Computed values

compound; symmetry; case; theory; result
titanium carbide Ti₂C; Fd3̄m, cubic; B substitutional on C, 12.5% B-doped; r²SCAN; density of states within about 0.4 eV of the Fermi energy 0.531 states/eV per atom
Mg2Zn2SiGeO8; Cm; -; rigid-ion Morse (force field); "transverse elastic wave velocity in the polycrystal 2.748 km s⁻¹; Debye temperature (elastic) 414.9 K"